{"compound": "Ag3Rb2CsAs2", "space_group": "#166", "system": "under biaxial strain of -4.5% in the (0001) plane", "method": "PET-MAD-S 1.6 (machine-learned potential)", "volume [Å³/atom]": 29.3}